PBEsol predicts that Al substituting for Sc at the coincidence interface of Al3Sc(111) with Ti-terminated TiN(111) (one antisite atom per 0.87 nm², matched at 1:4 surface cells, rotated by 0°, TiN strained by -3.4% and -3.4%) (remark: not checked against measurements; an idealized interface, with no sites tried inside the TiN) has a segregation energy from a substitutional site in bulk Al3Sc (negative if bound) (most stable site) of -1.50 eV. PBEsol predicts that Al in place of Sc at the Σ = 3 (112) symmetric tilt grain boundary (tilt axis [11̄0]) in L1_2 Al₃Sc (antisite areal density 1/1.64 nm⁻²) (remark: not checked against measurements) has a segregation energy from a substitutional site in bulk Al3Sc (negative if bound) (most stable site) of -1.68 eV. RPBE+D4 gives Cl substituting for Sc at the coincidence interface of Al3Sc(111) with two sheets of graphene (one solute atom in 0.87 nm², cells matched 3:16 at the surfaces, in-plane twist 30°, graphene strains 1.8% and 1.8%) (remark: not checked against measurements; an idealized interface, with no sites tried inside the graphene; the solute relaxes over 1 Å off that site) a segregation energy from a substitutional site in bulk Al3Sc (negative if bound) (most stable site) of -2.09 eV. r2SCAN predicts that Al substituting for Sc at the coincidence interface of Al3Sc(111) with N-terminated WC-type TaN(0001) (substituting on the most open Sc site, one antisite atom per 0.87 nm², matched at 1:4 surface cells, rotated by 0°, TaN strained by -1.6% and -1.6%) (remark: not checked against measurements; an idealized interface, with no sites tried inside the TaN) has a segregation energy from a substitutional site in bulk Al3Sc (negative if bound) of -0.34 eV. r2SCAN gives P substituting for Sc at the coincidence interface of Al3Sc(111) with O-terminated α-quartz SiO2(0001) (substituting on the most open Sc site, one solute atom per 0.87 nm², matched at 3:4 surface cells, rotated by 30°, SiO2 strained by 1.7% and 1.7%) (remark: not checked against measurements; an idealized interface, with no sites tried inside the SiO2; the partner has distorted; a lower structure may exist; the solute relaxes over 1 Å off that site) a segregation energy from a substitutional site in bulk Al3Sc (negative if bound) of -2.45 eV.